Simulation summary

Ti7WN8 (space group #225) by HSE06 hybrid DFT -> calculated VBM–CBM gap 0.00 eV